Compound  Case  Functional  Remark  Result
AlN(0001) with 8.0 × 10¹⁴ HF/cm² adsorbed on an initial termination of 75% Al–NH2 and 25% Al–NH3  surface unit cell of 1.00 nm²  r2SCAN+rVV10  the polar slab has an unscreened field  Q_Bader (mean, before modification) of surface N that ends up bonded to 1 added H -1.53 e; post-modification mean Bader charge of surface N bound to 1 added H -1.43 e
c-silicon  O-C pair (O_i–C_i), charge +1, spin 1/2, about Cs symmetry, nucleus: C with 3 Si at 1.79 to 1.82 Å, part of the defect and with the most spin  r2SCAN on HSE06 geometries  sensitive to the k-mesh  Voronoi spin population of the atom 0.509 electrons